Calculated properties

With ωB97M-V//ωB97X-D3(BJ), we obtain for the gas-phase dissociative ionization e⁻ + AlMe2(CH2Ph) → AlMe(CH2Ph) + CH3⁺ + 2 e⁻ (remark: not checked against measurements) a thermochemical threshold energy at 0 K of 13.38 eV.

Calculations on the gas-phase ion-pair formation e⁻ + EtSH → CH2SH⁺ + CH3⁻ + e⁻ (parent molecule: ethanethiol) with r2SCAN-D4//ωB97X-D3(BJ) (remark: not checked against measurements) yield a thermochemical threshold energy at 0 K of 11.03 eV.

Calculations on the polar dissociation of an isolated ReOF4 molecule to ReF4⁺ and O⁻ by electron impact with PBE0-D3(BJ)//ωB97X-D3(BJ) (remark: not checked against measurements) yield a thermochemical threshold energy at 0 K of 14.48 eV.

With B2GP-PLYP-D3(BJ)//ωB97X-D3(BJ), we obtain for the gas-phase dissociative ionization e⁻ + SeO2F → SeO2 + F⁺ + 2 e⁻ (remark: not checked against measurements) a thermochemical threshold energy at 0 K of 18.97 eV.